Computed values

Formula & Symmetry & System & Functional & Remark & Result \\
\hline
diamond cubic Si & Fd-3m & interstitial C next to interstitial O, in its lowest form at each charge & HSE06 & - & hydrostatic strain-induced shift in formation energy for charge state q = +1 at ΔV/V = -1.5%, with EF at the valence band maximum 156 meV; hydrostatic strain-induced shift in formation energy for charge state q = +1 at ΔV/V = +1.5%, with EF at the valence band maximum -149 meV; formation energy shift for q = +1 at EF = EV under -2% in-plane biaxial strain on (001), energetically preferred orientation 4 meV; formation energy shift for q = +1 at EF = EV under +2% in-plane biaxial strain on (001), energetically preferred orientation -257 meV; change in defect formation energy at -1% strain under uniaxial stress along [110] for charge state +1, most favorable orientation, Fermi level at the VBM 24 meV; change in defect formation energy at +1% strain under uniaxial stress along [110] for charge state +1, most favorable orientation, Fermi level at the VBM -119 meV \\
monoclinic HfO2 & P2_1/c & silicon incorporated on the hafnium sublattice next to fluorine incorporated on the oxygen sublattice, energetically preferred configuration in each charge state & HSE06 & the supercell may bias an open shell's anisotropy; not checked against measurements & ΔEf (q = 0) at a hydrostatic volume change ΔV/V0 = -1.5% 30 meV; formation energy change ΔE_form of the defect in charge state 0 (uniaxial stress ∥ [100], -1% strain) 12 meV \\
4H-SiC & P6_3mc & interstitial gold atom, energetically preferred configuration in each charge state & HSE06 & not checked against measurements & hydrostatic strain-induced shift in formation energy for charge state q = +1 at ΔV/V = -1.5%, with EF at the valence band maximum 387 meV; hydrostatic strain-induced shift in formation energy for charge state q = +1 at ΔV/V = +1.5%, with EF at the valence band maximum -375 meV; ΔE_form (-2% biaxial strain, (001) plane, q = +1, EF at VBM) 1001 meV; ΔE_form (+2% biaxial strain, (001) plane, q = +1, EF at VBM) -797 meV; change in defect formation energy at -1% strain under uniaxial stress along [100] for charge state +1, most favorable orientation, Fermi level at the VBM 245 meV; change in defect formation energy at +1% strain under uniaxial stress along [100] for charge state +1, most favorable orientation, Fermi level at the VBM -146 meV \\
alpha-Al2O3 & R-3c & interstitial Pt, in its lowest form at each charge & HSE06 & not checked against measurements & hydrostatic strain-induced shift in formation energy for charge state q = +2 at ΔV/V = -1.5%, with EF at the valence band maximum 510 meV; hydrostatic strain-induced shift in formation energy for charge state q = +2 at ΔV/V = +1.5%, with EF at the valence band maximum -497 meV; ΔE_form (-2% biaxial strain, (001) plane, q = +2, EF at VBM) 937 meV; ΔE_form (+2% biaxial strain, (001) plane, q = +2, EF at VBM) -499 meV; change in defect formation energy at -1% strain under uniaxial stress along [100] for charge state +2, most favorable orientation, Fermi level at the VBM 119 meV; change in defect formation energy at +1% strain under uniaxial stress along [100] for charge state +2, most favorable orientation, Fermi level at the VBM -147 meV \\